rev-vdW-DF2 run on otherwise H-covered Si(110), band of the bend of SiH bonded to three Si (4 modes per cell) at the reacting site before the step SiH2Cl2(g) → SiH2Cl* + Cl* (at two bonded surface atoms (bare Ge and bare Ge)), 1.3 nm² cell (remark: not checked against measurements) finished: infrared intensity (per cell, field normal to the surface) = 1.7 km/mol
DFT-PBEsol run on α-cristobalite SiO2(101) slab bearing 4.9 single silanols (≡Si-OH) per square nanometer of surface, band of the rock of CH3 bonded to Si (the lower in wavenumber of 2 such; one mode per cell) at the reacting site after the step O-H* + SiMe2(NMe2)2 → O-SiMe2(NMe2)* + HNMe2, in-plane cell area of 1.6 nm² (remark: not checked against measurements; the product may have lower forms) finished: infrared intensity (per cell, field normal to the surface) = 1.4 km/mol
DFT-PBEsol run on bare β-Si3N4(0001), band of the antisymmetric C-H stretch of CH3 bonded to C (6 modes per cell) at the reacting site after the step Hf(NEtMe)4 → Hf(NEtMe)3* + NEtMe*, 1.5 nm² cell (remark: not checked against measurements; the product may have lower forms; rough, from few k-points) finished: infrared intensity (per cell, summed over both in-plane directions) = 150 km/mol